Simulation summary

At the PET-OMat-S (machine-learned potential) level, ordered Sc2Hf0.5Ti0.5In3 (space group I4/mmm) (ε_biax = +2.25% in the (001) plane) (remark: without LO-TO splitting) shows a highest-frequency Γ mode without LO–TO splitting of 224 cm^-1. At the r2SCAN meta-GGA level, chalcopyrite silver gallium sulfide (ε_biax = -3% in the (001) plane) shows an a of 5.583 angstrom, a unit-cell edge length c of 10.85 angstrom, a mass density of 4.747 g/cc, an average nearest-neighbor distance ⟨dNN⟩ of 2.341 angstrom, a d_min(S–first shell) of 2.281 angstrom and a longest S–neighbour distance in the first coordination sphere of 2.521 angstrom. When unstrained AgGaS2 (I-42d) is measured, a = 5.757 Å. When unstrained AgGaS2 (tetragonal, I-42d) is measured, the density is 4.701 g/cm³ (single crystal). According to HSE12, Cu4P (space group I4/m) (remark: without LO-TO splitting) has a highest-frequency Γ mode without LO–TO splitting of 239 cm^-1. At the GGA-PBEsol level, gold germanide (AuGe) (space group P6_3/mmc) (remark: without LO-TO splitting) shows a highest-frequency Γ mode without LO–TO splitting of 166 cm^-1. According to vdW-DF2, Sr2PdAl3 (space group P-6m2) has a formation enthalpy of -0.59 eV atom⁻¹. According to r2SCAN meta-GGA, SnSi3 (space group P3m1) (-1% uniaxial strain along [0001]) has a strain-induced change in total energy of 1.352 meV atom⁻¹ and a uniaxial stress σ (positive in tension) of -1.816 GPa. At the r2SCAN meta-GGA level, ordered LaAlTe0.5Se1.5 (space group Pm) (remark: without LO-TO splitting) shows a highest-frequency Γ mode without LO–TO splitting of 319 cm^-1. At the HSE06 hybrid DFT level, magnesium cadmium zinc oxide (MgCdZnO3) (space group P-3m1) (-3% axial strain along [0001] at fixed cross-section) shows a computed energy gap of 2.85 eV. According to PBEsol+SOC, PuCl3 (plutonium trichloride) (space group P6_3/m) (ε_biax = +4.5% in the (0001) plane) has a largest on-site spin moment of 4.651 Bohr magnetons and a max. abs. orbital moment on a single atom of 3.439 Bohr magnetons. At the r2SCAN meta-GGA level, tantalum zirconium nitride (TaZrN) (space group P4/nmm) (using the TaMoN cell parameters) shows an average DOS within approximately ±0.2 eV of the Fermi level of 0.578 states/eV per atom. At the rMS-RPBEl level, ordered Cs0.25K0.25Na0.5C (space group Pmm2) (remark: doubtful) shows a hole effective mass (harmonic mean over directions) of 2.277 m0. At the DFT-LDA level, Zr2VIn intermetallic (space group P4/mmm) (using the Zr2TaIn cell parameters) shows an average DOS within approximately ±0.2 eV of the Fermi level of 1.290 states/eV per atom, an average electron speed at the Fermi level of 2.277 10⁵ m/s and a largest on-site spin moment of 0.001 Bohr magnetons.